DFT (r2SCAN) gives B₄Mo₂TaV (Amm2) a formation energy of -0.71 eV/atom.